First-principles data

Compound & Symmetry & Case & Theory & Result \\
\hline
P$_2$S$_6$Ti & Fdd2, no. 43 & gap: G0W0, wavelength: 589, thickness: 500 & r²SCAN with independent particles and G0W0's gap & spread of the onset of absorption between polarisations 0.00 eV; absorption coefficient at 589 nm 0.00 per μm; limiting solar efficiency of a film 500 nm thick 9.9 %; electronic permittivity by independent particles 5.57 \\
AsBe$_6$P$_3$ & C2, no. 5 & - & DFT (r2SCAN) & density 2.72 g/cm³; energy above competing phases -1 meV/atom; cohesive energy 3.87 eV/atom \\
Cl$_2$F$_4$Rb$_3$Ti & P4/mmm, no. 123 & - & DFT (r2SCAN) & net moment 0.00 μB per atom \\
F$_7$Tl$_3$ & C2/c, no. 15 & - & r²SCAN+rVV10 & density 7.52 g/cm³; cohesive energy 3.33 eV/atom \\
Nb$_2$SW$_7$ & P4/nmm, no. 129 & - & r²SCAN+rVV10 & net moment 0.00 μB per atom \\
Ca$_2$LiLuO$_4$ & Fmm2, no. 42 & - & hybrid DFT (HSE06) & calculated least direct gap 5.75 eV \\
Bi3Ni2TaO9 & P-3m1 & - & r²SCAN+U & net moment 0.00 μB per atom \\
AgRh$_2$Te$_4$Y$_3$ & I-42d, no. 122 & - & r²SCAN+rVV10 & volume 23.2 Å³ per atom \\
GeTiV & P4/nmm, no. 129 & - & DFT (r2SCAN) & net moment 0.00 μB per atom \\
Ni$_4$Se$_3$Te & Pmm2, no. 25 & - & DFT (r2SCAN) & volume 16.9 Å³ per atom \\
orthorhombic BiFeO$_3$ & - & - & hybrid DFT (HSE06) & calculated band gap 2.92 eV \\
AsCl$_6$Cs$_2$In & Fm-3m, no. 225 & gap: HSE06, wavelength: 589, thickness: 500 & r²SCAN+rVV10 with independent particles and HSE06's gap, where absorption reaches 1 per μm & photon energy at which absorption reaches 1 per μm 0.58 eV \\
AgBSe$_4$Tl$_2$ & Pc, no. 7 & - & DFT (PBEsol) & net moment 0.00 μB per atom \\
Br$_4$InK$_3$ & I4/mmm, no. 139 & - & r²SCAN+rVV10 & net moment 0.00 μB per atom \\
NaZnP & P4/nmm & - & LAK & density 3.51 g/cm³; energy above competing phases 28 meV/atom \\
Be$_3$S$_6$Sc$_2$ & P2/m, no. 10 & - & DFT (r2SCAN) & calculated band gap 1.68 eV \\